SiO adsorbed on Si-terminated NiSi2(111) by detailed balance with unit sticking on RPBE//rev-vdW-DF2 (remark: the same calculation in rev-vdW-DF2 missed its lab check on binding energies) → base-10 logarithm of the desorption rate constant in s⁻¹ at 200 °C -5.2, base-10 logarithm of the desorption rate constant in s⁻¹ at 300 °C -1.4, base-10 logarithm of the desorption rate constant in s⁻¹ at 400 °C 1.2
antipolar o-HfO2 (100) film (Pbca, freestanding, 6 cation layers thick), -3% biaxially strained bare slab, indexed to a 10.0 × 5.2 × 5.0 Å cell by LDA on r2SCAN+rVV10 geometries (remark: not checked against measurements) → energy of the equally strained parent crystal relative to the unstrained bulk monoclinic (P21/c) phase 72.5 meV per cation
amorphous indium-gallium oxide (1:2 In:Ga), O atom (bonded to 3 In and 1 Ga; 3.39 Å from the defect) at an O vacancy holding one H (charge +1; as H on metal; the missing O was bonded to 2 In and 1 Ga; nearest metals Ga at 1.9 Å, In at 2.2 Å, In at 2.4 Å, Ga at 3.0 Å and Ga at 3.4 Å) by LAK on r2SCAN geometries (remark: such values missed their lab check; a learned potential made the glass; the sign means little, as η is near 1) → C_Q (e²qQ/h) of ¹⁷O 2.30 MHz
the reaction NH2NH* → NH2N* + H* on W(110) by harmonic transition-state theory on r2SCAN+rVV10//rev-vdW-DF2 (remark: the same calculation in rev-vdW-DF2 missed its lab check on barriers) → log10 of the forward rate constant in s⁻¹ at 200 °C 3.8, log10 of the forward rate constant in s⁻¹ at 300 °C 5.5, log10 of the forward rate constant in s⁻¹ at 400 °C 6.7, log₁₀(k_−1/s⁻¹), reverse step, per site with θ = 1 for each reacting adsorbate, T = 300 °C -3.0
(201) platinum silicide surface (Pnma, orthorhombic), outer planes as cut: Pt/Si/Si/Pt at depths of 0.0/0.3/0.6/0.9 Å, axes: 5.7 × 3.6 × 6.0 Å by RPBE//rev-vdW-DF2 (remark: not checked against measurements) → workfunction 4.77 eV [measured: PtSi (Pnma): work function 5.4 eV (300 K)]
zinc-blende GaAs (F-43m), Sn on Ga's site next to a vacancy of Ga, charge -2, atom: As with 2 Ga at 2.45 Å and 1 Sn at 2.59 Å, 2.1 Å from the defect by r²SCAN → ground-state Bader charge of As -0.45 e, defect-induced change in the Bader charge on arsenic 0.22 e
bare Si(100), with buckled dimers (p(2×2)) versus methylated amorphous SiO2 (a model of SiOCH), with 2.8 Si-CH3 and 1.4 OH per nm², initial uptake of BCl3 with no inhibitor, 10 Pa precursor partial pressure by transition-state theory on HSE06-D3(BJ)//r2SCAN+rVV10 (no better than guessing on published processes) (remark: r2SCAN+rVV10 missed its lab check on sticking probabilities; first steps on ideal surfaces, not a film's selectivity; one patch of a glass that a learned potential made; the limits are for a further step that takes 1 s or no time; the slab may have a lower form; this approach missed its lab check on selectivity; uptake on bare Si may be too high) → lower bound on log10 of the uptake rate on bare silicon relative to SiOCH at 600 °C 1.9, upper bound on log10 of the ratio of the uptake rate on bare Si to that on SiOCH at 600 °C 4.4
H2O adsorbed at the bare (110) facet of In0.5Ga0.5As, molecular adsorption, coverage 0.69 nm⁻² by HSE06-D3//r2SCAN+rVV10 (remark: the same calculation in r2SCAN+rVV10 missed its lab check; the alloy is an ordered stand-in) → Ead (negative values indicate attraction to the surface) -0.87 eV
amorphous ZrO2 film on amorphous Al2O3, Al atom (bonded to 4 O at 1.71 to 1.85 Å; 2.7 Å from the defect's centre; 4.4 Å into the amorphous Al2O3 from the interface) at an O vacancy (charge +2; 5.2 Å into the amorphous Al2O3 from the interface) in a stack by HSE06 ΔSCF (remark: atoms' shifts narrowly missed their lab check; one small model of the interface; includes a wider rearrangement of the stack; the frozen core made Al's shifts 12% off in test molecules) → Al 2p core-level shift relative to the same atom in the defect-free structure 1.38 eV
Si0.5Ge0.5(100)-(2×1), with one Cl on each dimer atom, GeH4 adsorbed, 1.22 nm² cell by transition-state theory on r2SCAN+rVV10 (remark: not checked against measurements; one random arrangement of the alloy) → Ea(molecular desorption, 250 °C) in the Arrhenius rate law 0.03 eV, lg(A/s⁻¹) for desorption of the undissociated molecule, T = 250 °C 13.3, base-10 logarithm of the rate constant for desorption of the intact molecule in s⁻¹ at 150 °C 12.9, base-10 logarithm of the rate constant for desorption of the intact molecule in s⁻¹ at 250 °C 13.0, base-10 logarithm of the rate constant for desorption of the intact molecule in s⁻¹ at 350 °C 13.0, base-10 logarithm of the rate constant for desorption of the intact molecule in s⁻¹ at 450 °C 13.0
step in which adsorbed NH3 and adsorbed I react to give adsorbed NH2 and adsorbed HI on Ru(0001) by rev-vdW-DF2 (remark: not checked against measurements) → reaction energy for separately adsorbed reactants and products 2.24 eV
HfO2 on indium-terminated (001) InP, Hf atom (bonded to 6 O at 2.01 to 2.25 Å; 1.8 Å into the amorphous HfO2 from the interface) in a stack by r2SCAN ΔSCF on HSE06 geometries (remark: atoms' shifts narrowly missed their lab check; one small model of the interface; the frozen core made Hf's shifts 21% too large in test molecules) → EB − ⟨EB⟩ for Hf 4f (average taken inside the amorphous HfO2) 0.01 eV
hydroxylated monoclinic ZrO2(-111) with 4.5 μ-OH per nm², after adsorbing 1.5 HCl/nm², 1.33 nm² surface cell by HSE06//r2SCAN+rVV10 (remark: a rebuilt layer, which a real surface needn't reach) → valence band maximum of the slab relative to vacuum -7.50 eV, vacuum-aligned CBM energy of the slab -2.23 eV
amorphous SiO2 film surface with an areal OH density of 4.1/nm², diethylzinc adsorbed on a full inhibitor layer of (dimethylamino)trimethylsilane (bound by SiMe3(NMe2) + H* → SiC3H9* + C2H7N; 2.8 per nm²), less one molecule per cell,, 1.45 nm² supercell by transition-state theory on rev-vdW-DF2//r2SCAN+rVV10 (remark: not checked against measurements; one patch of a glass that a learned potential made; the slab has a lower form; with estimated vibrations) → Ea(molecular desorption, 250 °C) in the Arrhenius rate law 0.51 eV, base-10 logarithm of the rate constant for desorption of the intact molecule in s⁻¹ at 150 °C 10.9, base-10 logarithm of the rate constant for desorption of the intact molecule in s⁻¹ at 250 °C 12.1, base-10 logarithm of the rate constant for desorption of the intact molecule in s⁻¹ at 350 °C 12.9
ZrO2 (polar orthorhombic, No. 29) doped with In and Ta on 3.12% and 3.12% of the cation sites respectively, no applied stress, one SQS realization with cell contents Zr30InTaO64 by r2SCAN+rVV10 (remark: not checked against measurements) → cell parameter a 5.269 Å, b lattice parameter 5.057 Å, unit-cell parameter c 5.081 Å
Al2Y (Fd-3m), interstitial Al by PBEsol (remark: the same calculation in r2SCAN missed its lab check on diffusion in compounds) → activation barrier for hopping 0.26 eV, Ea of diffusion including the defect formation energy, stoichiometric compound at 300 °C 3.93 eV
complexation of aqueous [WO2(OH)2(H2O)2] by C6H6O to form [WO2(C6H5O)(OH)(H2O)2] with loss of H2O, ligand, in any protonation state: phenolate by LC-ωPBE-D3(BJ)/SMD//B3LYP-D4 with no outer waters (remark: not checked against measurements, and ωB97M-V/SMD's mean absolute error on binding constants is 8.1 log units) → decadic logarithm of Keq at 25 °C -1.5
bare Cu(111) surface, reaction RuO4 → RuO4* (between the inhibitors) at a full inhibitor layer of butanoic acid (bound by nPrCOOH → C4H7O2* + ½ H2; 6.1 per nm²), 10 Pa gas pressure, 1.48 nm² cell by transition-state theory on optB88-vdW//r2SCAN+rVV10 (remark: not checked against measurements; from a constrained structure, not a true saddle; the adsorbed precursor is ionized, so this holds only at about one per cell; the inhibitors move aside, over an unknown barrier; the top may be a constrained point on the way into the layer; with estimated vibrations) → lg(k/s⁻¹) for the reaction starting from the adsorbed state, 250 °C -5.5
amorphous In-Ga-Zn oxide (In:Ga:Zn = 1:3:2), O atom (bonded to 1 In and 2 Zn; 4.00 Å from the defect) at interstitial H (charge +1; as a hydroxyl; nearest metals Ga at 2.5 Å, In at 2.6 Å, Zn at 2.7 Å, Ga at 2.9 Å and Ga at 3.3 Å) by LAK on r2SCAN geometries (remark: such values missed their lab check; a learned potential made the glass) → C_Q (e²qQ/h) of ¹⁷O 4.02 MHz
isolated neutral Si–Ar diatomic system, lowest-energy state found, with respect to the isolated atoms by scalar-relativistic CCSD(T) (remark: not checked against measurements) → V(r = 1 Å) 80.17 eV, V(r = 1.1 Å) 53.61 eV, V(r = 1.2 Å) 35.43 eV, V(r = 1.3 Å) 23.38 eV, V(r = 1.4 Å) 15.51 eV, V(r = 1.5 Å) 10.37 eV
wurtzite AlN doped with Hf (6.25% of cation sites), charge-compensated by cation vacancies (2.08% of cation sites), cell and ions relaxed to zero stress, one Al44Hf3N48 SQS cell, single ferroelectric domain by r²SCAN (remark: the same calculation in r2SCAN+rVV10 missed its lab check) → piezoelectric strain constant d33 6.7 pm/V, piezoelectric strain constant d31 -2.5 pm/V, piezoelectric strain constant d15 -2.7 pm/V, d33,f (clamped film, along c) 5.01 pm/V
the reaction HBr* → Br* + H* on Al-terminated Al3Ta(110) by rev-vdW-DF2 (remark: this method missed its lab check) → activation energy from the adsorbed reactant 0.07 eV, ETS relative to the gas-phase reactant -0.24 eV
C2H6 on a β-Si3N4(0001) substrate with OH and NH areal densities of 6.0 and 6.0 nm⁻², respectively, molecular adsorption, coverage 0.67 nm⁻² by ωB97M-V//r2SCAN+rVV10 (remark: not checked against measurements; the surface is metastable, as it has a lower form) → Ead (negative values indicate attraction to the surface) -0.29 eV
amorphous MoO3 with 4.1 OH/nm² (model of the native oxide on Mo), reaction Mo(cht)(CO)3 → Mo(cht)(CO)2* + CO (Mo(cht)(CO)3 = tricarbonyl(cycloheptatriene)molybdenum), 1.46 nm² supercell by r2SCAN+rVV10 (remark: not checked against measurements; one patch of a glass that a learned potential made) → ΔE_rxn (separated reactants → separated products) -0.20 eV
borophosphosilicate glass (Si28B6P4O75, B:P:Si = 3:2:14), one CH4 molecule, closest guest–host pair H···O at 2.45 Å, in one cell's bottleneck centred 2.88 Å from the nearest atom of the glass without the guest by rev-vdW-DF2 on r2SCAN+rVV10 geometries (remark: not checked against measurements; the glass is a bond-switching model; bonds of the glass change; the gas only turns or shifts at the saddle; counted from a lower form of the glass) → permeation energy barrier ΔE_perm (top of the easiest pathway through the glass, with the free gas as zero) 0.95 eV, activation energy for diffusion, from the most stable site to the top of the easiest path through the glass 1.18 eV
amorphous indium-gallium oxide (1:1 In:Ga), In atom (bonded to 6 O; 3.71 Å from the defect) at an O vacancy holding two H (charge +2; as one H on metal and a hydroxyl; the missing O was bonded to 2 In and 1 Ga; nearest metals Ga at 1.9 Å, In at 2.3 Å, In at 2.3 Å, Ga at 3.6 Å and In at 3.7 Å) by r²SCAN (remark: not checked against measurements; a learned potential made the glass; without the cell's charged background, about 0.2 eV higher per unit of positive charge; with the core hole its sign may differ) → In 1s BE shift (initial state only) vs. mean In BE of the defect-free film -0.06 eV, defect-induced initial-state shift in the In 1s binding energy of the same atom 0.03 eV
gas-phase reaction RuO3 → RuO + O2 by rev-vdW-DF2//PBE0-D3(BJ) (remark: not checked against measurements; spin-orbit coupling is treated only roughly) → ΔrH(298 K) 540.0 kJ/mol
aluminum antimonide (F-43m, cubic), substitutional chlorine on the antimony site (ClSb), optimal growth conditions for doping, Cl at -2.47 eV and Sb at -0.48 eV on a chemical-potential scale where the pure elements are 0 by r2SCAN+rVV10 with HSE06 band edges (remark: not checked against measurements) → ΔEf(q = +2) with the Fermi energy at the VBM 1.29 eV, ΔEf(q = +1) with the Fermi energy at the VBM 2.18 eV, ΔEf(q = 0) with the Fermi energy at the VBM 2.74 eV, ΔEf(q = -1) with the Fermi energy at the VBM 4.44 eV, ΔEf(q = -2) with the Fermi energy at the VBM 5.85 eV, ΔEf(q = -3) with the Fermi energy at the VBM 8.02 eV
ZrCl4 on pristine cubic (bixbyite) In2O3(111), molecular adsorption, coverage 0.56 nm⁻² by HSE06-D3//r2SCAN+rVV10 (remark: not checked against measurements; partly dissociated, with a bond stretched by over 18%; at best metastable, as a reacted form is lower in r2SCAN+rVV10) → Ead (negative values indicate attraction to the surface) -3.08 eV
cubic gallium phosphide, interstitial hydrogen diffusion, path: the lowest for long-range travel, charge -1 by r²SCAN (remark: not checked against measurements) → migration barrier at a hydrostatic volumetric strain of -1.5% 0.937 eV, migration barrier at a hydrostatic volumetric strain of +1.5% 0.944 eV, Em at -2% biaxial (001) in-plane strain, most favourable orientation 0.876 eV, migration energy at -1% strain under uniaxial stress along [110], most favorable orientation 0.919 eV
isolated neutral W–Os diatomic system, lowest-energy state found, with respect to the isolated atoms by scalar-relativistic ωB97M-V (remark: not checked against measurements) → V(r = 1 Å) 275.8 eV
4H-SiC (space group P6₃mc) in which P replaces 2.08% of the C atoms (1.0×10²¹ cm⁻³), periodic array of neutral dopants, site beside 4 Si (hexagonal), at the undoped r2SCAN lattice, site symmetry 3m by r²SCAN (remark: the same calculation in HSE06 missed its lab check; another form is close in energy, and other methods may prefer it) → relative change in optical effective mass due to spin-orbit coupling for the undoped host with rigid bands at the same electron density 0.0 %